{"formula": "CdI2-type HfSe2", "case": "+0.8% [1-100] uniaxial strain", "xc": "rev-vdW-DF2", "lowest optical-branch frequency at the BZ center (negative for an imaginary mode) [cm^-1]": 93.16}
{"formula": "tetragonal Zn4Si", "sg": "I-42m", "case": "in the Au4Si lattice", "xc": "HSE", "lowest optical-branch frequency at the BZ center (negative for an imaginary mode) [cm^-1]": -31.07}
{"formula": "rhombohedral MgS", "sg": "R3m", "xc": "vdW-DF-C09", "lowest optical-branch frequency at the BZ center (negative for an imaginary mode) [cm^-1]": 62.54}
{"formula": "cinnabar-type HgSe", "sg": "P3221", "case": "+3% biaxial strain in the (11-20) plane, other dimensions held", "xc": "MACE-MPA-0+D3(BJ) (machine-learned potential)", "lowest optical-branch frequency at the BZ center (negative for an imaginary mode) [cm^-1]": 16.70}
{"formula": "monoclinic Pb2SrK2Se4", "sg": "C2/m", "xc": "HSE", "lowest optical-branch frequency at the BZ center (negative for an imaginary mode) [cm^-1]": 28.24}
{"formula": "trigonal Sn2ZrS3Se3", "sg": "P3m1", "case": "+1.5% [11-20] uniaxial strain", "xc": "r2SCAN+D3(BJ)", "lowest optical-branch frequency at the BZ center (negative for an imaginary mode) [cm^-1]": 20.41}
{"formula": "rhombohedral ordered In0.4Al0.6As0.8Sb0.2", "sg": "R3m", "xc": "SevenNet-l3i5 (machine-learned potential)", "lowest optical-branch frequency at the BZ center (negative for an imaginary mode) [cm^-1]": 33.63}
{"formula": "orthorhombic WSi3C4", "sg": "Amm2", "case": "biaxially strained by -4.5% in the (001) plane, cell otherwise fixed", "xc": "MACE-MPA-0 (machine-learned potential)", "lowest optical-branch frequency at the BZ center (negative for an imaginary mode) [cm^-1]": 135.0}
{"formula": "monoclinic ordered BeSnP1.5As0.5", "sg": "C2", "case": "-2.4% equibiaxial strain in (001)", "xc": "r²SCAN", "lowest optical-branch frequency at the BZ center (negative for an imaginary mode) [cm^-1]": 97.23}
{"formula": "tetragonal AlBaLiSb2", "sg": "I-4m2", "xc": "GGA-PBEsol", "lowest optical-branch frequency at the BZ center (negative for an imaginary mode) [cm^-1]": 67.43, "directionally averaged lattice thermal conductivity κ_L at 300 K [W/(m·K)]": 1.842, "lattice thermal conductivity perpendicular to the c axis at 300 K [W/(m·K)]": 2.031, "κ_L,c(300 K) [W/(m·K)]": 1.463, "isotopically pure lattice thermal conductivity κ_pure at 300 K, averaged over x, y and z [W/(m·K)]": 1.855}
{"formula": "tetragonal Al2ZnCu4Sc", "sg": "P4/mmm", "xc": "MACE-MPA-0 (machine-learned potential)", "lowest optical-branch frequency at the BZ center (negative for an imaginary mode) [cm^-1]": 61.18}
{"formula": "tetragonal AlWCo2", "sg": "P4/mmm", "xc": "GGA-PBEsol", "lowest optical-branch frequency at the BZ center (negative for an imaginary mode) [cm^-1]": 157.3}
{"formula": "hexagonal Mo2VWS8", "sg": "P-6m2", "case": "in the WHfMo2S8 lattice", "xc": "rVV10", "lowest optical-branch frequency at the BZ center (negative for an imaginary mode) [cm^-1]": 16.50}
{"formula": "tetragonal MnSr2SeO6", "sg": "I4/m", "case": "in the Sr2MnTeO6 lattice", "xc": "GGA-PBEsol", "lowest optical-branch frequency at the BZ center (negative for an imaginary mode) [cm^-1]": -402.8}
{"formula": "cubic IrHf2Mg", "sg": "Fm-3m", "xc": "GGA-PBEsol", "lowest optical-branch frequency at the BZ center (negative for an imaginary mode) [cm^-1]": 75.06}
{"formula": "trigonal ordered Cd0.5Zn0.5Se0.5Te0.5", "sg": "P3m1", "xc": "PET-MAD-S 1.6 (machine-learned potential)", "lowest optical-branch frequency at the BZ center (negative for an imaginary mode) [cm^-1]": 28.55}
{"formula": "orthorhombic InZn4La", "sg": "Cmmm", "xc": "HSE03", "lowest optical-branch frequency at the BZ center (negative for an imaginary mode) [cm^-1]": 56.18}
{"formula": "monoclinic AuAsS2", "sg": "Pm", "case": "in the AuPS2 lattice", "xc": "SevenNet-l3i5+D3(BJ) (machine-learned potential)", "remark": "doubtful: it relaxed to a cell whose proportions differ from the given one's by over 8%", "lowest optical-branch frequency at the BZ center (negative for an imaginary mode) [cm^-1]": 58.38}
{"formula": "monoclinic TaScO4", "sg": "C2/c", "xc": "HSE", "lowest optical-branch frequency at the BZ center (negative for an imaginary mode) [cm^-1]": 103.0}
{"formula": "orthorhombic GeClI", "sg": "Pnma", "xc": "r2SCAN+rVV10", "lowest optical-branch frequency at the BZ center (negative for an imaginary mode) [cm^-1]": 28.94}
{"formula": "rhombohedral OsCsF6", "sg": "R-3m", "xc": "MACE-MPA-0 (machine-learned potential)", "lowest optical-branch frequency at the BZ center (negative for an imaginary mode) [cm^-1]": 33.79}
{"formula": "orthorhombic AlKH2", "sg": "Cmcm", "xc": "GGA-PBEsol", "lowest optical-branch frequency at the BZ center (negative for an imaginary mode) [cm^-1]": 100.9}
{"formula": "GeSi5C5Sn", "sg": "P3m1", "xc": "HSE", "lowest optical-branch frequency at the BZ center (negative for an imaginary mode) [cm^-1]": 70.09}
{"formula": "tetragonal GaB2N2P", "sg": "I-4m2", "xc": "GGA-PBEsol", "lowest optical-branch frequency at the BZ center (negative for an imaginary mode) [cm^-1]": 221.3}